DFT results

formula  system  theory  remark  isotropic ⁷³Ge hyperfine coupling a [MHz]  axial ⁷³Ge hyperfine coupling b (A∥ = a + 2b) [MHz]
Ge  copper substitutional, at the measured lattice, charge 0, spin 1/2, about Cs symmetry, nucleus: Ge with 4 Ge at 2.45 to 2.46 Å, 6.17 Å from the atom with the most spin, mean of 2 alike  PBEsol on HSE06 geometries  probably depends on the cell's size; sensitive to the k-mesh; rough, as it's sensitive to the k-mesh; the isotropic part lacks core polarization  -3.40  -1.63